## bare Co(0001) surface, surface Co atom (bonded to 9 Co, and to I of the adsorbate; level with the adsorbate-free surface's top heavy atom; one of 3 alike) beside reacted HI (split into I (on Co) and H (on Co)), θ = 1.19 nm⁻²
RPBE ΔSCF on r²SCAN+rVV10 geometries results
remark: its lab check passed, but had no case like this; other products may be lower; about the mean of a spin-split line
Co 2p3/2 binding energy shift relative to the substrate peak: -0.19 eV